Crystal; Symmetry; Case; Method; Remark; Result
rhombohedral Pb8S3Se4Te; R3m; -; LDA; -; theoretical band gap 0.33 eV
monoclinic AlO4Sb; P2_1; -; r2SCAN; -; wavenumber of the lowest-lying optical phonon at the Brillouin zone centre (negative if imaginary) -30.30 cm-1
orthorhombic AgPt2Zn; Pmmm; -; LDA; without LO-TO splitting; ω_max(Γ) 221 cm-1
rhombohedral Cl3Cs; R-3m; -; HISS; -; "theoretical minimum direct energy gap 4.896 eV; isotropic shear modulus μ (Hill approximation) 4.94 GPa; E_VRH 12.76 GPa; elastic stiffness constant C11 17.76 GPa; elastic stiffness constant C12 7.52 GPa; elastic stiffness constant C13 2.07 GPa"
Mg2HfS3O; Cm; -; PBEsol; -; ε(0) 12.5
ZrAg4; I4/m; -; HSE06; -; theoretical band gap 0.00 eV
LaY3O; P4/mmm; -; HSE06; -; formation energy -1.12 eV per atom
tetragonal Li5PS; P4/mmm; +1.6% uniaxial strain parallel to [001]; rev-vdW-DF2; -; "strain energy E_s 0.669 meV atom⁻¹; σ_uniaxial (tensile > 0) 0.952 GPa"
orthorhombic Ca2CsO5Ta; Immm; -; r2SCAN+D3(BJ)-ATM; -; V/N 14.9 Å3/atom
Na2ScPS4; P2/m; -; MACE-MPA-0 (machine-learned potential); -; bulk modulus K 49 GPa
AlBP2; P3m1; at 5 GPa; HSE06; -; theoretical minimum direct energy gap 2.280 eV
trigonal HgS3Se3Zn5; P3m1; -; Stillinger-Weber (force field); without LO-TO splitting; ω_max(Γ) 439 cm-1
rhombohedral N3Nb2Ta; R32; -; PBEsol; -; bulk modulus K 347 GPa
Sn4SSe2Te; Pmm2; -; PBEsol; -; V/N 27.0 Å3/atom
rhombohedral Hf2S3Se3Sn; R3; constrained to the Hf2TiS3Se3 lattice; r2SCAN+rVV10; -; "⟨d_NN⟩ 2.560 Å; average distance from the Sn site to its 6 nearest neighbors 2.624 Å"
Cd3Zn3S4Se2; P3m1; -; Stillinger-Weber (force field); without LO-TO splitting; ω_max(Γ) 442 cm-1
trigonal Co3Cu8Ni; P-3m1; -; HSE06; doubtful: the result may have an error that comes from the set-up or the analysis; wavenumber of the lowest-lying optical phonon at the Brillouin zone centre (negative if imaginary) -305.3 cm-1
triclinic CsLi2N; P1; -; PBEsol; without LO-TO splitting; ω_max(Γ) 698 cm-1
tetragonal BiCs2F5O; I4mm; -; SevenNet-0 (machine-learned potential); -; wavenumber of the lowest-lying optical phonon at the Brillouin zone centre (negative if imaginary) 10.09 cm-1
orthorhombic AlGaN3Sc; Imm2; -; PBEsol; -; "hole conductivity effective mass (directional harmonic mean) 0.504 mₑ; isotropic shear modulus μ (Hill approximation) 138.6 GPa; E_VRH 345.7 GPa; Hill-averaged Poisson ratio 0.247; longitudinal wave velocity of the polycrystalline aggregate 8.873 km/s"
monoclinic Ca3Nb2O8; C2/m; -; MACE-MPA-0 (machine-learned potential); -; bulk modulus K 79 GPa
trigonal La3Sb2Te; P-3m1; -; r2SCAN; -; "ρ 6.229 g cm⁻³; ⟨d_NN⟩ 3.244 Å; cell length a 4.629 Å; lattice parameter c 11.32 Å; average distance from the La site to its 6 nearest neighbors 3.272 Å"
rhombohedral Ge2Pb2STe3; R3m; -; HSE06; -; formation energy -0.24 eV per atom
tetragonal CaNbP; P4/nmm; constrained to the CaZrP lattice; PBEsol; -; c-axis resistivity–mean free path product 24.22 10⁻¹⁶ Ω m²
monoclinic FLiO3S; C2/m; biaxially strained by +1.5% in the (001) plane, cell otherwise fixed; r2SCAN+D3(BJ); -; theoretical band gap 6.84 eV
ZrAg2; I4/mmm; on the lattice of YAg2; PBEsol; doubtful; c-axis resistivity–mean free path product 84.68 10⁻¹⁶ Ω m²
Hf3Ti2SSe9; P3m1; -; r2SCAN+rVV10+SOC; -; formation energy -1.47 eV per atom
tetragonal Al5P4Sb; I-4; -; GFN1-xTB (tight binding); -; bulk modulus K 68 GPa
cubic Fe3PPd; Pm-3m; -; HSE12; -; "DOS within ~0.2 eV of E_F 0.205 states/eV per atom; spin polarisation near the Fermi level -51.96 %; elastic stiffness constant C11 242.3 GPa; elastic stiffness constant C12 48.44 GPa; elastic stiffness constant C44 -54.35 GPa; maximum site-projected spin moment 3.179 Bohr magnetons"
hexagonal AgBiCa; P6_3mc; -; HISS; -; theoretical minimum direct energy gap 0.305 eV
cubic Cu3Sc; Fm-3m; constrained to the ScZn3 lattice; HSE06; -; theoretical band gap 0.00 eV
Mg4SnS5; Immm; -; PET-OMAD-S (machine-learned potential); -; wavenumber of the lowest-lying optical phonon at the Brillouin zone centre (negative if imaginary) 80.05 cm-1